Simulation summary

Formula  Symmetry  Functional  Result
KPuSnS3  P2_1/m  r2SCAN+rVV10  effective mass of electrons in the layer plane 6.9 mₑ; DOS effective mass md* of the conduction band 8.0 mₑ; effective density of states in the conduction band at room temperature 5.7e+20 cm^-3; CB1–CB2 separation within the CBM spin channel 0.00 eV; ΔE from CBM to opposite-spin CBM 0.15 eV; hole effective mass 1.9 mₑ
CaPbBr4  C2/m  r2SCAN+rVV10  effective mass of electrons in the layer plane 0.48 mₑ; DOS effective mass md* of the conduction band 0.87 mₑ; effective density of states in the conduction band at room temperature 2e+19 cm^-3; CB1–CB2 separation 0.88 eV; hole effective mass 0.95 mₑ; hole effective mass parallel to the layers 0.81 mₑ
PdO2  Cmce  r2SCAN+rVV10  effective mass of electrons in the layer plane 0.81 mₑ; DOS effective mass md* of the conduction band 2.6 mₑ; effective density of states in the conduction band at room temperature 1.1e+20 cm^-3; CB1–CB2 separation 0.58 eV; hole effective mass 4.1 mₑ; hole effective mass parallel to the layers 3.5 mₑ
Sc(NO3)3  P2_1/c  r2SCAN+rVV10  effective mass of electrons in the layer plane 2.8 mₑ; DOS effective mass md* of the conduction band 4.1 mₑ; effective density of states in the conduction band at room temperature 2.1e+20 cm^-3; CB1–CB2 separation 0.02 eV; hole effective mass 8.9 mₑ; hole effective mass parallel to the layers 10 mₑ